Q: What does DFT-PBE give for Bi substituting for Sn in HfSnSiGeO8 (Imm2) (1 in 4) (remark: doubtful)?
A: The total spin magnetic moment of the cell is 0.926 Bohr magnetons.

Q: What does PBE0@PBE give for a (110)-oriented cubic BN surface (5.1 Å slab)?
A: The IP is 7.80 eV.

Task: estimate the r2SCAN+SOC result for the point defect Pb_{Ag} in ScAgSn intermetallic (P-62m, no. 189) (x_Pb = 16.7%).
Answer: N(E) within ~0.4 eV of E_F 0.505 states/eV per atom

Q: What does DFT-PBE give for BInP2 (R3m, no. 160)?
A: The N(E) within ~0.2 eV of E_F is 0.054 states/eV per atom.